DFT results

Ge dangling bond (backed by two Ge and one Si) with added OH near the interface of SiO2 on relaxed Si0.25Ge0.75(001), depth in Si0.25Ge0.75 = 0.5 Å, relative to interface 2
functional: TASK
remark: one site in one model; one charge is only metastable; a lower structure may be missing; the passivant doesn't stay bonded at the defect; the defect moves or rebonds away from this site; its rebonding leaves an atom further out short of a bond; the same calculation in HSE06 missed its lab check
transition level above valence band of Si0.25Ge0.75 (0/-2): 0.99 eV